Simulation summary

Task: estimate the r²SCAN+rVV10 result for one H2O molecule in GeSe in the amorphous state (in the limiting constriction of one cell, whose centre lies 2.62 Å from the nearest atom of the undistorted network, shortest contact 2.33 Å for H···Se) (remark: a learned potential made the glass).
Answer: jump length across the barrier 3.7 angstrom, maximum displacement of any glass atom between the initial and final states of the hop 0.5 angstrom, E_TS − E(shallower site) for that single hop at coarser settings 0.30 eV and activation energy for that single hop out of the deeper well (coarser computational settings) 0.43 eV